Simulation summary

Compound; Symmetry; Case; Method; Volume [A^3/atom]
ordered Cd0.25Hg0.25Zn0.5Te; Cm; uniaxial strain ∥ [010]: +3%; PBE; 33.3
PtNi2; Immm; -; PBE; 12.6